DFT results

Within rev-vdW-DF2, the reaction Ni(dmap)* + H* → Ni* + Hdmap* on Ni/Si-terminated NiSi(111) (Hdmap: 1-dimethylamino-2-propanol, dmap: 1-dimethylamino-2-propoxide) (remark: this method puts whole depositions too far uphill) is found to have an energy change of the surface reaction, each species adsorbed on its own of 1.74 eV.

the gas-phase oxidative addition RhCl(PF3) + HI → RhHClI(PF3) was studied in PBE0-D3(BJ)//ωB97X-D3(BJ) (remark: the same calculation in ωB97M-V missed its lab check on transition metals' reaction enthalpies), where its ΔH_rxn at 298 K equals -162.3 kJ/mol.

Within ωB97X-D3(BJ), the product complex for the gas-phase ligand-exchange reaction IrF6 + TiCl4 → IrClF5 + TiCl3F (quartet state) is found to have an entropy relative to the separated reactants at 298 K and 1 bar of -141.7 J/(mol K), a F–Ti bond length (additional bond between the reactants) of 2.15 Å, a F-Ti MBO (additional reactant–reactant bond) of 0.30, a net charge of the first reactant fragment from Hirshfeld population analysis of -0.25 e and a net spin population on the first reactant fragment of 1.93.

Within HSE06 (partly with r²SCAN force constants) + T-matrix and Boltzmann transport, a Bi-on-Al substitution in 2H-aluminium nitride (with 1 × 10²⁰ cm⁻³ of charge-neutral defects) (remark: the same calculation in r2SCAN missed its lab check) is found to have an average defect scattering rate of 2 THz phonons from mass contrast alone of 11 ns⁻¹, an average defect scattering rate of 3 THz phonons from mass contrast alone of 270 ns⁻¹, an average defect scattering rate of 4 THz phonons from mass contrast alone of 430 ns⁻¹, an average defect scattering rate of 6 THz phonons from mass contrast alone of 79 ns⁻¹, an average defect scattering rate of 8 THz phonons from mass contrast alone of 57 ns⁻¹ and an average defect scattering rate of 12 THz phonons from mass contrast alone of 77 ns⁻¹.

gaseous FeCl2(CO)⁺ (cation of: carbonyldichloroiron) was studied in ωB97M-V//ωB97X-D3(BJ), where its 2S+1 (ground state) equals 6.

Within HSE06 on r²SCAN geometries, O-site Br at an IDB* on the (10-10) plane in zinc oxide (space group #186) (in the q = +1 charge state) (remark: not checked against measurements) is found to have an E_seg at the site nearest the fault plane, negative for binding of -0.042 eV.

the dissociation of adsorbed Al(CH3CH(CH2)CH3)2Cl into adsorbed Al(CH3CH(CH2)CH3)2 and Cl on Al-terminated Al3Ta(110) was studied in harmonic transition-state theory on optB88-vdW//rev-vdW-DF2 (remark: the same calculation in rev-vdW-DF2 missed its lab check on barriers), where its 300 °C reverse rate constant per site at unit coverages, log10(k/s⁻¹) equals 11.7 and its log10 of the reactive sticking probability at 300 °C equals 0.0.

Al-for-Hf substitution in amorphous Hf41Si11N48 (averaged over sites) was studied in DFT (r2SCAN) (remark: not checked against measurements; a learned potential made the glass; some hops differ from the host atom's; some hops end in hardly any well; sites were chosen for an easy hop of the host's atom), where its ΔE_a vs Hf self-diffusion, vacancy hop (barrier difference − binding) equals -1.09 eV.